| crystal | case | method | surface-normal KE of In (t = 18.98 fs) [eV] | surface-normal KE of In (t = 37.04 fs) [eV] | surface-normal KE of In (t = 57.46 fs) [eV] | surface-normal KE of In (t = 79.76 fs) [eV] | surface-normal KE of In (t = 103.83 fs) [eV] | surface-normal KE of In (t = 133.05 fs) [eV] |
|---|---|---|---|---|---|---|---|---|
| InP(110) surface without adsorbates | recoil ejection of In from the surface, one run with a 6.631 eV kick on the In atom 0.64 Å under the highest atom, 3-fold In-P bonded to the surface, 25° from the outward normal at a random open azimuth, 1.47 nm² surface cell at 0 K | r²SCAN molecular dynamics | 4.84 | 3.78 | 3.07 | 2.62 | 2.20 | 1.73 |